First-principles data

Within DFT-HSE06, an oxygen vacancy (V_O) in the vicinity of the β-Ga<sub>2</sub>O<sub>3</sub>(-201)/amorphous Al<sub>2</sub>O<sub>3</sub> interface (distance from interface 1 into the amorphous Al<sub>2</sub>O<sub>3</sub>: 3.1 Å) (remark: one site in one model; shallow levels aren't counted; a lower structure may be missing) is found to have a stable charge across the gap of β-Ga2O3 of 2 e.
Within LAK on r²SCAN geometries, an In atom (with a share of the trapped electrons; neighbours O at 2.11, 2.16, 2.31 and 2.48 Å; nearest metal Ga at 2.65 Å; 1.61 Å from the defect) at an O vacancy holding one H (charge -1; as H on metal; the missing O was bonded to 2 In and 1 Ga; nearest metals In at 1.6 Å, Ga at 1.8 Å, In at 2.2 Å, In at 3.5 Å and In at 3.5 Å) in In-Ga-O in the amorphous phase (In:Ga at. ratio 2:1) (remark: such values missed their lab check, which had only other elements; a learned potential made the glass; it may ionize in a larger cell; metals trap two of the electrons, and in HSE06 such forms are almost never as stable as charge +1) is found to have a C_Q(¹¹⁵In) of 414 MHz and a quadrupolar asymmetry parameter η<sub>Q</sub> of 0.68.
Within harmonic transition-state theory on optB88-vdW//rev-vdW-DF2, the reaction CH3CH(CH3)OH* → CH3CH(CH2)OH* + H* on Rh(111) precovered with 1.9 (EtCp) per nm² (1.57 nm² cell) (remark: the same calculation in rev-vdW-DF2 missed its lab check on clean surfaces' barriers; may be too fast, as any rise to the separated fragments isn't counted) is found to have a log₁₀ of the forward rate constant k<sub>f</sub> (s⁻¹) at 200 °C of 4.4, a log₁₀ of the forward rate constant k<sub>f</sub> (s⁻¹) at 300 °C of 5.8 and a log₁₀ of the forward rate constant k<sub>f</sub> (s⁻¹) at 400 °C of 6.8.
Within B3LYP-D4/C-PCM, the intermediate in the aqueous cleavage of the Si-O bond of Si(OH)2-O in the ring Si(OH)2O(SiH2O)3 (a cluster model of SiO2) by OH⁻ with N(CH3)4⁺ (3 further explicit waters, etchant at 1 mol/L, its parts already together, associative path; at this point: adduct) is found to have a silicon–oxygen separation along the bond to the leaving group of 1.679 Å.
Within r²SCAN+rVV10//rev-vdW-DF2, the reaction Mo(C6H6)2* → Mo(cyclo[CCHCHCHCHCH])(C6H6)* + H* on Si-terminated tetragonal MoSi2(112) precovered with 6.1 Cl per nm² (1.65 nm² surface supercell) (remark: the same calculation in rev-vdW-DF2 missed its lab check on clean surfaces' barriers; the surface itself rearranges; the layer rearranges into a higher form than its reference, and a lower one may exist; the search may have missed a lower arrangement of the layer; may include a further rebuilding of the surface; any barrier to entering the layer is left out; only an estimate, as no saddle converged) is found to have a transition-state energy relative to the gas-phase reactant of -0.16 eV.
a single Pt adatom at an A step (with a square microfacet) of Pd(111) was studied in RPBE (remark: the same calculation in r2SCAN+rVV10 missed its lab check on barriers; the adatom is metastable, as it's lower once it enters or rearranges the surface; the slab's magnetism may be an artefact), where its upper-terrace diffusion barrier (hopping) equals 0.130 eV, its diffusion barrier for hopping along the lower step edge equals 0.551 eV, its energy barrier for an adatom at the upper step edge to hop down to the lower terrace equals 0.577 eV, its step-edge (Ehrlich–Schwoebel) barrier for interlayer hopping, descent saddle minus terrace saddle equals 0.394 eV, its E<sub>a</sub> for step descent by exchange (initial state at the upper step edge) equals 0.210 eV and its E<sub>ES</sub> (exchange), descent saddle relative to terrace saddle equals 0.027 eV.
A surface Hf atom (bonded to 6 O, and to O of the adsorbate; 1.2 Å below the adsorbate-free surface's top heavy atom) beside reacted tBuOH (split into C4H9O (on Hf) and H (on O)) on bare monoclinic HfO2(-111) (coverage 0.76 per nm²) was studied in HSE06 ΔSCF on r²SCAN+rVV10 geometries (remark: its lab check passed, but had no case like this; other products may be lower; less sure for a transition metal in a compound), where its E<sub>B</sub>(Hf 4f7/2) − E<sub>B</sub>(substrate Hf 4f7/2) equals -0.38 eV.
An In atom (with a share of the trapped electrons; neighbours O at 2.13, 2.20, 2.29 and 2.32 Å; nearest metal Ga at 2.86 Å; 1.69 Å from the defect) at an O vacancy (charge 0; the missing O was bonded to 1 In and 2 Ga; nearest metals Ga at 1.4 Å, In at 1.7 Å, Ga at 2.6 Å, Ga at 3.5 Å and Ga at 3.5 Å) in In-Ga-O in the amorphous phase (In:Ga at. ratio 1:5) was studied in DFT-r2SCAN (remark: not checked against measurements; a learned potential made the glass; includes a lasting rearrangement of the glass; with the core hole its sign may differ), where its initial-state contribution to the In 1s binding energy shift from the average over In atoms in the defect-free film equals 0.01 eV and its In 1s binding energy shift without final-state effects, relative to the same atom in the absence of the defect equals 0.12 eV.